{"formula": "amorphous phase of InGaZnO4 (270 K/ps quench)", "case": "O atom (neighbours Zn at 1.90 Å (which has 4 O), Zn at 1.98 Å (4 O), Zn at 2.01 Å (4 O), Zn at 2.04 Å (4 O); 2.97 Å from the defect) at an O vacancy holding one H (charge +1; as H on metal; the missing O was bonded to 2 In and 2 Zn; nearest metals In at 1.9 Å, In at 2.4 Å, Zn at 2.8 Å, Zn at 2.8 Å and Zn at 3.0 Å)", "xc": "LAK on r2SCAN geometries", "remark": "such values missed their lab check; a learned potential made the glass", "electric quadrupole coupling constant C_Q of the O-17 nucleus [MHz]": 0.79, "η (EFG)": 0.56}